First-principles data

HSE06 predicts that the RhNi$_4$(110) surface (space group I4/mmm) (5.4 Å thick layer) (remark: doubtful: the run may have ended in a false, metastable or unconverged electronic or spin state) has a workfunction of 4.40 eV. r2SCAN+SOC predicts that MnFe$_8$Pt$_3$ (space group Cmmm) (remark: not the ground state) has an electronic DOS in a window of about ±0.4 eV centered on the Fermi energy of 0.786 states/eV per atom, a largest on-site spin moment of 3.658 μB and a largest orbital moment magnitude on any atom of 0.086 μB. SevenNet-0 (machine-learned potential) gives Mg2Zn2SnSiO8 (space group C2/m) a bulk modulus B$_0$ of 149 GPa. PBEsol predicts that the (101) surface of Y5Ru4Ga (space group P4/mmm) (13.3 Å film) (remark: doubtful) has an electronic DOS in a window of about ±0.2 eV centered on the Fermi energy of 0.670 states/eV per atom. PBEsol gives La$_4$YCu$_5$ (space group P4/mmm) an electronic DOS in a window of about ±0.4 eV centered on the Fermi energy of 0.994 states/eV per atom. HSE06 predicts that N incorporated on the C sublattice (next to 5 Nb and 1 Ti) in TiNb$_2$WC$_2$ (space group Pm) (1 in every 8 substituted) (remark: doubtful: it includes the strain energy of another functional's geometry) has a substitution energy E$_{sub}$ of -1.44 eV. DD-PBE0 predicts that LiBaInCl6 (space group P312) has a calculated widest band gap in the vicinity of the Fermi level of 6.825 eV and a calculated electronic gap between occupied and empty levels of 6.825 eV. r2SCAN gives Er incorporated on the Y sublattice in Y$_2$C$_3$N$_6$ (space group C2/m) (25% Er substitution) a M$_{tot}$ per cell of 3 μB and a largest on-site spin moment of 2.953 μB.